Q: What does LAK with a full core hole on r2SCAN geometries give for an O atom (of a hydroxyl; neighbours Zn at 1.99 Å (which has 5 O), Ga at 2.01 Å (5 O), Zn at 2.25 Å (4 O); H at 0.989 Å; 0.99 Å from the defect) at interstitial H (charge +1; as a hydroxyl; nearest metals Ga at 2.5 Å, Zn at 2.5 Å, Zn at 2.7 Å, Ga at 2.7 Å and Ga at 2.8 Å) in amorphous InGaZnO₄ (broadened by 1 eV, energy scale aligned to the experimental peak of ZnO) (remark: not checked against measurements; a learned potential made the glass; includes a lasting rearrangement of the glass)?
A: The O K-edge XAS peak cross-section (1st of 2 peaks) is 0.91 Mb and the O K-edge XAS intensity at the top of peak 2 of 2 (as a cross section) is 1.35 Mb.